First-principles data

- Rh(111) on KCl(110) (rock salt structure): r²SCAN+rVV10 with HSE06 band edges n-type Schottky barrier height 2.78 eV
- PdGa5 on GaN(000-1): r²SCAN with HSE06 band edges (remark: this method failed its lab check) n-type Schottky barrier height 1.19 eV, p-type Schottky barrier height 1.96 eV
- chalcopyrite MgGeP2 (101)/tetragonal AgAlSe2 (101) junction, lattice match 4: r²SCAN+rVV10 (remark: this method missed its lab check) valence band offset (MgGeP2 relative to AgAlSe2) -0.11 eV, conduction band offset (MgGeP2 relative to AgAlSe2) -0.20 eV
- a-Ge0.9Ti0.1O2 on top of ML WS2: DFT-r2SCAN (remark: a learned potential made the glass; this method failed its lab check) insulator density 3.523 g cm⁻³, ion-clamped dielectric constant of the insulator 2.685
- largely disordered LuW on amorphous HfO2 with 7 O/nm² between them: DFT-r2SCAN (remark: a learned potential made the glass) vacuum WF of the gate electrode with the dielectric removed 3.615 eV
- amorphous SiO2/largely crystalline HfO2 with a mixed oxide layer of 75% P and 25% Ba: DFT-r2SCAN (remark: a learned potential made the glass) threshold-voltage change (ΔVTH) -0.817 V, additional thickness 3.685 Å, relative energy per cation (crystalline oxide = 0) -1.342 eV
- orthorhombic perovskite CaMnO3 (001) on a trigonal Te (10-10) substrate: r²SCAN+rVV10 work of separation (WoS) 0.65 J/m2, shortest film–substrate distance 2.51 Å, interface dipole Δ 0.51 eV
- R-3c Ga2O3(0001) on P63/mmc BN(0001): r²SCAN+rVV10 with HSE06 band edges valence band offset (Ga2O3 relative to BN) -0.05 eV, conduction band offset (Ga2O3 relative to BN) -0.94 eV
- a-Al0.6Hf0.4O1.24N0.31 on top of GaN: DFT-r2SCAN (remark: a learned potential made the glass) insulator density 5.978 g cm⁻³, ion-clamped dielectric constant of the insulator 3.709
- WSeTe/PtTe2 van der Waals heterostructure: r²SCAN+rVV10 with HSE06 band edges conduction band offset (WSeTe relative to PtTe2) 0.645 eV
- tetragonal NbP (001) on a tetragonal ZnF2 (100) substrate: r²SCAN+rVV10 with HSE06 band edges (remark: this method failed a lab check: a barrier's change between two metals on one substrate) n-type Schottky barrier height 1.91 eV, p-type Schottky barrier height 4.25 eV
- rock-salt ThGe (100) on a monoclinic MgWO4 (010) substrate: r²SCAN+rVV10 (remark: this method failed a lab check: work of separation) work of separation (WoS) 0.64 J/m2
- ZrH on Si(111): DFT-r2SCAN γ_int -0.25 J/m2
- Rh on top of CdSe (0001): r²SCAN with HSE06 band edges (remark: this method failed a lab check: a barrier's change between two contacts on one III–V crystal; this method failed a lab check: a barrier's change between two nitrides or other such compounds on Si or Ge) n-type Schottky barrier height -0.15 eV, p-type Schottky barrier height 1.57 eV
- a-SiO2/largely crystalline HfO2 with a layer of (Dy,In)Ox, Dy:In = 50:50, at 3.6×10¹⁴ cations/cm²: r²SCAN with HSE06's opening (remark: a learned potential made the glass; this method failed its lab check; 4f levels left out) theoretical energy gap of the slab 4.604 eV
- hydrogen interstitial at the TiN(111)/GaN(10-10) interface, 3.03×10¹⁴ per cm²: DFT-HSE06 (remark: a lone dopant may differ; an idealized interface; the same calculation in r2SCAN failed its lab check on Si and Ge) electron Schottky barrier height 0.83 eV, hole barrier height 2.37 eV
- TaSi2 on Ge(111): DFT-r2SCAN γ_int 2.02 J/m2
- IrO2 on top of GaAs (001): DFT-r2SCAN γ_int -1.28 J/m2
- cubic InSb (110) on a t-ZrO2 (100) substrate: r²SCAN+rVV10 work of separation (WoS) 0.57 J/m2, shortest film–substrate distance 2.05 Å, interface dipole Δ 1.38 eV
- Fm-3m Rb2Te(110) on Pnma SrSnO3(001): r²SCAN+rVV10 work of separation (WoS) 0.86 J/m2, shortest film–substrate distance 2.76 Å, interface dipole Δ -1.32 eV
- F-43m InSb(110) on R3m BaTiO3(11-20): r²SCAN+rVV10 work of separation (WoS) 0.60 J/m2, shortest film–substrate distance 2.13 Å, interface dipole Δ 0.72 eV
- β-Al0.75Ga1.25O3/β-Al1.25In0.5Ga0.25O3 on β-Ga2O3(001): a dielectric-dependent hybrid with spin–orbit coupling (remark: this method failed a lab check: barrier for holes) valence band offset (β-Al0.75Ga1.25O3 relative to β-Al1.25In0.5Ga0.25O3) 0.034 eV
- Ni3Si on top of Si (111), with segregated Zr: r²SCAN with HSE06 band edges (remark: this method failed its lab check) n-type Schottky barrier height 0.50 eV, p-type Schottky barrier height 0.62 eV
- Ni (001)/β-silicon nitride-structured Si3N4 (0001) interface: r²SCAN+rVV10 (remark: this method failed its lab check) interfacial cleavage energy 2.77 J/m2, effective work of adhesion min(W_sep, 2γ_metal) 2.77 J/m2, Young's contact angle 93 degrees
- BL ScCl3: r²SCAN+rVV10 reversible work of separation per unit interface area 0.165 J/m2, interlayer sliding stiffness 9.8 GPa/nm, interlayer gap d_gap (nucleus to nucleus) 3.055 Å
- P63/mmc Ru2B3(10-10) on P42/mnm MgF2(110): r²SCAN+rVV10 with HSE06 band edges (remark: this method failed a lab check: a barrier's change between two metals on one substrate) n-type Schottky barrier height 2.61 eV, p-type Schottky barrier height 7.02 eV
- Pt (001)/zinc blende-structured BN (110) interface: r²SCAN+rVV10 with HSE06 band edges n-type Schottky barrier height 3.31 eV
- Cu (111)/BAs (110) interface: r²SCAN+rVV10 equilibrium interface separation deq 1.83 Å
- YIr2 on AlSb(110): r²SCAN with HSE06 band edges (remark: this method failed its lab check) n-type Schottky barrier height 0.86 eV, p-type Schottky barrier height 0.71 eV
- rhombohedral PdCoO2 (01-12) on a cubic NbRuSb (110) substrate: r²SCAN+rVV10 with HSE06 band edges (remark: this method failed a lab check: a barrier's change between two metals on one substrate) n-type Schottky barrier height 0.55 eV, p-type Schottky barrier height 0.44 eV
- orthorhombic BaPd (010) on a cuprite Cu2O (110) substrate: r²SCAN+rVV10 shortest film–substrate distance 2.40 Å, interface dipole Δ -1.57 eV
- largely disordered PbRh on a-ZrO2, with 4.5 interfacial O atoms per nm²: r²SCAN with HSE06 band edges (remark: a learned potential made the glass; doubtful) p-type Schottky barrier height 2.696 eV